GGA-PBEsol gives MgZnO<sub>2</sub> (P4/nmm) ([100] axis strained uniaxially by -1.5%) a volume per atom of 9.5 A^3/atom. OFR2 gives B<sub>5</sub>P<sub>3</sub>AsSb (R3m) (remark: doubtful: it includes the strain energy of another functional's geometry) a formation energy per atom of -0.13 eV/atom. PET-MAD-S 1.6 (machine-learned potential) gives TaPdGeSi (Pmn2<sub>1</sub>) (remark: without LO-TO splitting) a highest phonon wavenumber at q = 0 (without LO–TO splitting) of 392 cm⁻¹. r²SCAN predicts that Al3BN4 (P-43m) (+1% biaxial strain in the (110) plane) has a calculated density of 3.279 g/cm3, an average nearest-neighbor distance ⟨d<sub>NN</sub>⟩ of 1.746 Å, a shortest B–X distance (X in the first shell) of 1.658 Å, a longest B bond length in the first coordination shell of 1.679 Å and a strain along the (110) plane normal of -0.451 %. GGA-PBEsol gives Ba<sub>2</sub>Ca<sub>4</sub>Sr<sub>3</sub>Mg<sub>3</sub> (C2/m) a density of states N(E) averaged over approximately E<sub>F</sub> ± 0.4 eV of 1.127 states/eV per atom, a modulus of rigidity (Hill average) of 9.93 GPa, an isotropic Young's modulus in the Voigt–Reuss–Hill (VRH) scheme of 24.70 GPa, a maximum phonon frequency at Γ (simulation cell) of 180.3 cm⁻¹, an energy of mixing ΔE<sub>mix</sub> (reference states: Ba<sub>2</sub>SrMg and Ca<sub>2</sub>SrMg, both in space group P4/mmm) of 4.704 meV atom⁻¹ and a Hill-averaged Poisson ratio of 0.244. r²SCAN gives HfTaW<sub>2</sub>Mo<sub>4</sub> (P4/mmm) a resistivity ρ at 300 K of 5.3 μΩ cm. r²SCAN gives Mg<sub>3</sub>ZnO<sub>4</sub> (P-43m) a unit-cell edge length a of 4.555 Å, a calculated density of 3.554 g/cm3, an average nearest-neighbor distance ⟨d<sub>NN</sub>⟩ of 1.969 Å, a shortest Mg–X distance (X in the first shell) of 1.966 Å and a longest Mg bond length in the first coordination shell of 1.966 Å. rev-vdW-DF2 gives V<sub>2</sub>BC (Amm2) a volume per atom of 8.6 A^3/atom. MACE-MPA-0+D3(BJ) (machine-learned potential) gives Na<sub>2</sub>TeI<sub>6</sub> (P-31m) a volume per atom of 39.9 A^3/atom. SOGGA gives TiZnNi<sub>6</sub> (Cmmm) (lattice parameters set to ZrTiNi<sub>6</sub> values) a magnetic moment per atom of 0.10 μB/atom. GGA-PBEsol gives NiCo2SiGe (P-6m2) (at 6 GPa) a resistivity ρ at 300 K of 13.7 μΩ cm. GGA-PBEsol predicts that La<sub>2</sub>Al<sub>2</sub>SeS<sub>3</sub> (Cm) has a volume per atom of 22.1 A^3/atom. DFT-LDA predicts that CuSe (Pmmn) (remark: doubtful) has an average band velocity magnitude at E<sub>F</sub> of 5.102 10⁵ m/s. r²SCAN gives Hf<sub>5</sub>Pd (P4/mmm) (remark: without LO-TO splitting) a highest phonon wavenumber at q = 0 (without LO–TO splitting) of 146 cm⁻¹. r²SCAN gives W<sub>2</sub>RuAg (Cmmm) a volume per atom of 15.3 A^3/atom. r²SCAN gives Ag<sub>2</sub>Na<sub>3</sub>H<sub>5</sub> (C2/m) (remark: doubtful: two programs disagree under PBEsol) a m<sub>e</sub>* of 0.59 m_e. SCAN gives V<sub>6</sub>RhPd (Pm-3) a density of states N(E) averaged over approximately E<sub>F</sub> ± 0.2 eV of 1.083 states/eV per atom. PET-OMat-S (machine-learned potential) gives RuNiSn<sub>4</sub> (R-3m) a K<sub>0</sub> of 83 GPa. GGA-PBEsol predicts that normal spinel Mg<sub>2</sub>SnO<sub>4</sub> has a maximum phonon frequency at Γ (simulation cell) of 699.8 cm⁻¹. GGA-PBEsol predicts that Ta<sub>6</sub>NiPt<sub>3</sub> (Amm2) ((100) in-plane biaxial strain of -1.5%) has a longest Pt bond length in the first coordination shell of 3.285 Å and a strain along the (100) plane normal of 1.243 %. PET-OMat-S (machine-learned potential) predicts that LiCrO<sub>2</sub> (P2/c) (remark: doubtful) has a maximum phonon frequency at Γ (simulation cell) of 615.6 cm⁻¹. DFT-LDA predicts that BaPtSn<sub>3</sub> (I4mm) has a density of states N(E) averaged over approximately E<sub>F</sub> ± 0.2 eV of 0.322 states/eV per atom. GGA-PBEsol predicts that MoV<sub>2</sub>N (C2/m) has a Hill-averaged Poisson ratio of 0.308, a polycrystalline longitudinal sound velocity of 7.385 km s⁻¹, a polycrystalline transverse sound velocity of 3.889 km s⁻¹ and a Debye temperature from elastic constants of 572.4 K. GGA-PBEsol gives MgSc<sub>2</sub>SiO<sub>6</sub> (R3) a lowest optical-branch frequency at the BZ center (negative for an imaginary mode) of 224.8 cm⁻¹, an average high-frequency dielectric constant of 4.191, a static refractive index n(0) averaged over directions of 2.047 and a birefringence Δn (n<sub>e</sub> − n<sub>o</sub>) of -0.061. SevenNet-0 (machine-learned potential) gives LiTcF<sub>6</sub> (Fm-3m) (remark: without LO-TO splitting) a highest phonon wavenumber at q = 0 (without LO–TO splitting) of 642 cm⁻¹. EV93 predicts that MgCu<sub>2</sub>SiS<sub>2</sub>Se<sub>2</sub> (C2) has a m<sub>e</sub>* of 0.25 m_e. r2SCAN+rVV10+SOC predicts that MgCd<sub>3</sub>Te<sub>2</sub>S<sub>2</sub> (Fmm2) has a formation energy per atom of -0.80 eV/atom. GGA-PBEsol predicts that Sr<sub>6</sub>Ir<sub>3</sub>Zn<sub>2</sub>Cd (Cm) has a formation energy per atom of -0.21 eV/atom. N12 predicts that La2Zn2AlGa (Cm) has a formation energy per atom of -0.53 eV/atom. GFN1-xTB (tight binding) predicts that Ga4AlPAs4 (R3m) (-2.25% biaxial strain in the (0001) plane) has a volume per atom of 22.5 A^3/atom. PET-OMAD-S (machine-learned potential) gives MgBe<sub>2</sub>Zn<sub>2</sub>Te<sub>5</sub> (R3m) (remark: without LO-TO splitting) a highest phonon wavenumber at q = 0 (without LO–TO splitting) of 482 cm⁻¹. PET-OMat-S (machine-learned potential) predicts that SrZn<sub>5</sub> (P6/mmm) has a formation energy per atom of -0.21 eV/atom.